Simulation summary

We ran r2SCAN on Co3Ni13 (Amm2, no. 38) and found that its G is 86.4 GPa, its Young modulus is 229 GPa, its Poisson's ratio is 0.33, its density ρ is 9.24 g/cm^3, its bulk modulus −V(∂P/∂V) is 220 GPa and its A^U is 0.36.
We ran r2SCAN on Ta2FeCoIr2Zn2 (P-4m2, no. 115) and found that its net magnetic moment μ is 0.00 μ_B/atom.